According to ωB97M-V//ωB97X-D3(BJ), gaseous Rh(C2Me2)(CO) (name: (2-butyne)(carbonyl)rhodium) (remark: not checked against measurements) has an adiabatic ionization energy of 6.77 eV. At the ωB97M-V//ωB97X-D3(BJ) level, gaseous Ta(SH)2 (name: bis(sulfanyl)tantalum) (remark: not checked against measurements; unsure, as CCSD(T) disagrees; a ground state's spin is unsure) shows an adiabatic ionization energy (the cation is rearranged) of 6.45 eV. According to r2SCAN-D4//ωB97X-D3(BJ), gaseous AlMe2(iBu) (name: isobutyldimethylaluminium) has an adiabatic ionization energy of 7.92 eV. At the PBE0-D3(BJ)//ωB97X-D3(BJ) level, gaseous ZnEt(CF3) (name: ethyl(trifluoromethyl)zinc) (remark: not checked against measurements) shows an adiabatic ionization energy of 8.95 eV, an adiabatic electron affinity of 0.20 eV and an anion vertical detachment energy of 1.16 eV. At the ωB97M-V//ωB97X-D3(BJ) level, gaseous Ni(CO)(SMe2) (name: carbonyl(dimethyl sulfide)nickel) (remark: not checked against measurements) shows an adiabatic ionization energy of 6.11 eV. According to r2SCAN-D4//ωB97X-D3(BJ), gaseous CHI (name: iodomethylene) (remark: a ground state's spin is unsure) has an adiabatic ionization energy of 8.39 eV. According to r2SCAN-D4//ωB97X-D3(BJ), gaseous BBr2I (name: dibromoiodoborane) has an adiabatic ionization energy of 9.46 eV. According to B2GP-PLYP-D3(BJ)//ωB97X-D3(BJ), gaseous ZnMe(CF3) (name: methyl(trifluoromethyl)zinc) (remark: not checked against measurements) has an adiabatic ionization energy of 9.71 eV, an adiabatic electron affinity of 0.13 eV and an anion vertical detachment energy of 1.13 eV.